## wurtzite GaN [P63mc], Ge on N's site, charge +1, spin 1, about C3v symmetry, nucleus: Ga with 4 N at 1.92 to 1.96 Å, 4.98 Å from the atom with the most spin, mean of 6 alike
HSE06 hybrid DFT results
remark: the isotropic part lacks core polarization
principal ⁶⁹Ga hyperfine value (smallest in size): 6.10 MHz
principal ⁶⁹Ga hyperfine value (middle in size): 6.63 MHz
principal ⁶⁹Ga hyperfine value (largest in size): 12.6 MHz

## monoclinic IGZO [#10], gallium-nitrogen pair (Ga_Zn–N_O), Ga and Zn ordered in rows, charge +1, spin 1/2, on the O site with 2 Ga and 2 Zn at a mean 2.03 Å, about Cs symmetry, nucleus: Ga with 4 O at 1.87 to 2.17 Å and 1 N at 1.96 Å, 1.96 Å from the atom with the most spin, mean of 2 alike
HSE06 hybrid DFT results
remark: the isotropic part lacks core polarization
principal ⁶⁹Ga hyperfine value (smallest in size): -104 MHz
principal ⁶⁹Ga hyperfine value (middle in size): -105 MHz
principal ⁶⁹Ga hyperfine value (largest in size): -109 MHz

## cubic gallium phosphide, missing gallium atom, charge -2, spin 1/2, about C3v symmetry, nucleus: Ga with 4 P at 2.36 to 2.39 Å, 2.36 Å from the atom with the most spin, mean of 3 alike
HSE06 hybrid DFT results
remark: the isotropic part lacks core polarization
principal ⁶⁹Ga hyperfine value (smallest in size): -36.7 MHz
principal ⁶⁹Ga hyperfine value (middle in size): -43.2 MHz
principal ⁶⁹Ga hyperfine value (largest in size): -46.6 MHz

## beta-Ga2O3 [C2/m], interstitial C, charge +3, spin 1/2, about Cs symmetry, nucleus: Ga with 4 O at 1.79 to 1.97 Å, 2.4 Å from the atom with the most spin, mean of 2 alike
HSE06 hybrid DFT results
remark: this charge is never the stable one; the isotropic part lacks core polarization
principal ⁶⁹Ga hyperfine value (smallest in size): -38.9 MHz
principal ⁶⁹Ga hyperfine value (middle in size): -49.9 MHz
principal ⁶⁹Ga hyperfine value (largest in size): -51.4 MHz

## cubic gallium arsenide, fluorine-on-arsenic substitution, charge +1, spin 1/2, about Cs symmetry, nucleus: Ga with 3 As at 2.40 to 2.42 Å, 4.21 Å from the atom with the most spin
HSE06 hybrid DFT results
remark: this charge is never the stable one; the isotropic part lacks core polarization
principal ⁶⁹Ga hyperfine value (smallest in size): 15.6 MHz
principal ⁶⁹Ga hyperfine value (middle in size): 16.2 MHz
principal ⁶⁹Ga hyperfine value (largest in size): 60.4 MHz